WS2, sheet by SevenNet-0 (machine-learned potential) → mean in-plane Young's modulus of the sheet 78.00 N/m
Ga2TeSe, two-dimensional (2D) nanosheet by PET-MAD-S 1.6 (machine-learned potential) → mean in-plane Young's modulus of the sheet 63.08 N/m
tin monoselenide (SnSe), two-dimensional (2D) nanosheet by WC (remark: doubtful) → mean in-plane Young's modulus of the sheet 50.79 N/m
zinc telluride (ZnTe), two-dimensional (2D) nanosheet by DFT (PBEsol) → mean in-plane Young's modulus of the sheet 19.40 N/m